Calculated properties

[DFT-HSE06] Ga vacancy with added 3 H near the interface of SiO2 on the polar faces of GaN, 3.3 Å deep in GaN, interface 1, Ga-face (0001) GaN/SiO2 (remark: one site in one model; shallow levels aren't counted): stable charge state q at EF = EV (GaN) = 1 e, stable charge state for the Fermi level at the GaN conduction band minimum = 0.00 e
[DFT-r2SCAN] θ-aluminium oxide in C2/m, no. 12, point defect Va(O), at the O site with 3 Al neighbors (average distance 1.79 Å), spin moment 0 μB in the 0 charge state and 1 μB in the -1 charge state (remark: one charge would lose its carrier to a band): ΔQ (0/-1) = 1.45 amu^½ Å, maximum displacement of any atom between the q = 0 and q = -1 geometries = 0.13 Å
[HSE06 on r²SCAN+rVV10 geometries] nonpolar layered hexagonal AlN in which the layers are held flat, magnesium substitutes for 12.5% of the cations and 4.17% of the nitrogen sites are left empty to compensate, fully relaxed, single Al42Mg6N46 SQS (remark: not checked against measurements): relative energy with respect to the wurtzite phase = 133.5 meV per formula unit
[ωB97X-D3(BJ)] gaseous Ta(CH3O)3Cl2: magnitude of the dipole moment = 1.98 D
[DFT-r2SCAN] amorphous In-Ga-Zn-O (In:Ga:Zn = 1:4:1), Ga atom (bonded to 5 O; 3.91 Å from the defect) at an O vacancy (charge 0; the missing O was bonded to 3 Ga; nearest metals Ga at 1.5 Å, Ga at 1.6 Å, Ga at 2.6 Å, Ga at 3.5 Å and Zn at 3.5 Å) (remark: such values missed their lab check; a learned potential made the glass): gallium-71 quadrupolar coupling C_Q = 21.4 MHz, asymmetry parameter η of the electric field gradient tensor = 0.35
[ωB97M-V/C-PCM//B3LYP-D4] the aqueous oxidation of the Si-Si bond of Si(OH)3-SiH2BH3⁻ (a cluster model of boron-doped silicon) by HO2⁻, 3 further explicit waters, etchant at 1 mol/L, multistep oxidation (remark: this method missed its lab check; the change with temperature is unreliable; continuum solvation is poor at so high a charge): base-10 logarithm of the per-bond Eyring rate in s⁻¹ at 80 °C and an etchant concentration of 1 mol L⁻¹ = 3.5
[DFT-PBEsol] Mg at the Σ5 (310)[001] symmetric tilt grain boundary in fcc Al, 0.99 solute atoms/nm² (remark: the same calculation in r2SCAN missed its lab check): energy change on moving the solute from its most stable bulk Al site to the most stable segregation site (negative if bound) = -0.49 eV
[DFT-PBEsol] (2×1)-reconstructed Si(100) surface with each dimer atom capped by a single H, band of the C-H stretch of CH2 bonded to C and N (the higher in wavenumber of 2 such; one mode per cell) at the reacting site after the step Si-H* + Hf(NEtMe)4 → Si-NEtMe* + HfH(NEtMe)3, computational cell 1.2 nm² in area (remark: not checked against measurements; the product may have lower forms): IR intensity per cell with the field normal to the surface = 5.0 km/mol
[DFT-HSE06] sinoite (disilicon dinitride oxide), N(O)–F(O), lowest formation energy configuration for each q (remark: not checked against measurements): minimum principal component of the elastic dipole tensor for q = 0 (positive = expansive) = 1.3 eV, middle principal value of the elastic dipole tensor Pij at q = 0 (positive = expands the crystal) = 3.1 eV, P1 in the 0 charge state (elastic dipole principal values ordered P1 ≥ P2 ≥ P3, positive for dilatation of the crystal) = 5.5 eV
[r²SCAN+rVV10//rev-vdW-DF2] reaction Mo(PhEt)2* → Mo(PhEt)* + PhEt* on Mo(321) precovered with 0.6 PhEt per nm², 1.67 nm² cell, PhEt: ethylbenzene (remark: the same calculation in rev-vdW-DF2 missed its lab check on clean surfaces' barriers; an adsorbate's ring lies on the surface, and has nearly left its metal): activation barrier relative to the adsorbed reactant = 0.47 eV
[G0W0@ωB97X-D3(BJ)//ωB97X-D3(BJ)] gaseous FeCl(CO)3, name: tricarbonylchloroiron (remark: not checked against measurements; a ground state's spin is unsure): IE of occupied level 7, numbered from the top with degenerate levels merged = 9.7 eV, IE of occupied level 8, numbered from the top with degenerate levels merged = 10.7 eV, IE of occupied level 9, numbered from the top with degenerate levels merged = 10.7 eV, IE of occupied level 10, numbered from the top with degenerate levels merged = 10.7 eV, IE of occupied level 11, numbered from the top with degenerate levels merged = 10.9 eV, IE of occupied level 12, numbered from the top with degenerate levels merged = 11.4 eV
[DFT-HSE06] rutile titania, vanadium on the Ti site, charge 0, spin 1/2, about C2v symmetry, nucleus: V with 6 O at 1.73 to 2.16 Å, part of the defect and with the most spin (remark: not checked against measurements; its structure isn't quite that of the measured centre): ⁵¹V quadrupolar coupling constant = -8.18 MHz, ηQ = 0.02